DFT results

When a (001)-oriented HfTlSe2Cl surface in P21/m, monoclinic (8.5 Å slab) is calculated with r²SCAN, the electron affinity is 4.4 eV. When a (100)-oriented AlAg2BO4 surface in I-4, tetragonal (7.2 Å slab) is calculated with DFT-LDA, the electron affinity is 4.9 eV. When a (100)-oriented MgBa2B2S6 surface in C2/m, monoclinic (5.0 Å slab) is calculated with MGGAC, the electron affinity is 1.6 eV. We ran r2SCAN+rVV10 on a (001)-oriented CrInO3 surface in Pnma, orthorhombic (7.7 Å slab) (remark: not the ground state) and found that its electron affinity is 4.4 eV. When a neutral Zn-on-Br antisite defect in a sheet of ZnBr2 (36-atom host supercell) is calculated with DFT-LDA (remark: doubtful), the electron affinity is 4.8 eV. When a two-dimensional structure of CuF3 in C2/m, monoclinic (1 ML) is calculated with r2SCAN+D3(BJ), the electron affinity is 8.4 eV. When a sheet of YBr3 in R-3 (1 layer) is calculated with rVV10, the electron affinity is 3.6 eV. We ran HSE on a (11-20)-oriented Ag2KRbTe2 surface in P-3m1, trigonal (9.5 Å slab) and found that its electron affinity is 2.6 eV.